formula  system  theory  remark  result
α-SiO2 (cristobalite) (101) functionalized with 4.9 NH2 groups per nm²  etch step (*O)2SiF2 + HF(g) + H2O(g) → (*O)SiF3 + *OH + H2O(g) (HF breaking the Si-O back bond, with H2O as the proton's relay; once the site has reacted with 1 HF), periodic slab with a lateral area of 1.63 nm²  RPBE//r2SCAN+rVV10  not checked against measurements; the surface is metastable, as it has a lower form  total binding energy of the two coadsorbed reactants relative to the free molecules and surface (negative if bound) -0.72 eV; energy of reaction for infinitely separated reactants and products 0.17 eV; reaction energy from separated reactants to separated products at the most favorable site found -0.27 eV; reaction energy before product desorption (relative to isolated reactants) -0.03 eV
an N dangling bond (backed by three Ga) with added F near the interface of Al2O3 on GaN(0001)  1.3 Å into the GaN from interface 2, the N face, (000-1), of GaN against Al2O3  HSE  one site in one model; the passivant doesn't stay bonded at the defect; the defect moves or rebonds away from this site  shortest interatomic distance from the F atom to a bonded neighbour, Al, charge state -1 1.844 angstrom; partial charge of the fluorine atom from intrinsic atomic orbitals, charge state -1 -0.53 e
a single Ti adatom at an A step (with a square microfacet) of Pt(111)  -  transition-state theory on r2SCAN+rVV10 with PBEsol's prefactor  this method missed its lab check on barriers; the program warned about an electronic state; the slab's magnetism may be an artefact; the prefactor is assumed, and may be tenfold off; only a scale, as the barrier is under 3 kT  exchange-mediated step-descent rate per path, 250 °C 3.4e+11 s⁻¹; exchange-mediated step-descent rate per path, 400 °C 5.9e+11 s⁻¹
Si3H8* → SiH3SiH2* + SiH3* on the (111) face of NiSi, Ni/Si-terminated, with 8.6 CO nm⁻² preadsorbed  simulation cell of 1.16 nm² in the surface plane  rev-vdW-DF2  this method missed its lab check on clean surfaces' barriers; the surface itself rearranges; the barrier may be too high, as the path starts above the reactants' lowest state; the layer rearranges into a higher form than its reference, and a lower one may exist  E_TS − E_IS, with the adsorbed reactant as initial state 3.37 eV
atomic F on the Pd(111) surface  the most weakly bound atom of an adsorbed layer of 5.0 F atoms/nm² (3 per cell), with the others left on the surface, most stable site  rev-vdW-DF2  -  maximum host-atom displacement induced by all F atoms in the cell 0.05 angstrom; E_strain of the host lattice (whole cell, due to all F atoms) 0.07 eV
In-Ga-Zn oxide (amorphous, 1:3:6 metal atomic ratio)  O atom (bonded to 1 Ga and 3 Zn; 2.96 Å from the defect) at interstitial H (charge +1; as a hydroxyl; nearest metals Ga at 2.5 Å, Zn at 2.6 Å, In at 3.0 Å, Zn at 3.0 Å and Zn at 3.1 Å)  r²SCAN  not checked against measurements; a learned potential made the glass; without the cell's charged background, about 0.2 eV higher per unit of positive charge; with the core hole its sign may differ  initial-state contribution to the O 1s binding energy shift from the average over O atoms in the defect-free film 0.92 eV; initial-state oxygen 1s core-electron binding energy minus that of the same atom without the defect 0.18 eV
Sc impurity at the bcc-Mo Σ19(116)[1-10] STGB  solute coverage of one atom per 0.61 nm²  r²SCAN  not checked against measurements  FS segregation energy with the solute staying at the site exposed by cleavage, substitutional site in bulk Mo as zero (negative = bound) -0.87 eV
Mn_6 on clean InP(110)  most stable structure located, not reacted with the substrate  HSE06+D3(BJ)//r2SCAN+rVV10  the same calculation in r2SCAN+rVV10 missed its lab check; a larger cell may hold a lower, longer shape; rests on an intact structure that is metastable against reacting with the surface; the program warned about an electronic state; the flat form isn't level  E_b = (E_slab + n E_atom − E_cluster/slab)/n 2.39 eV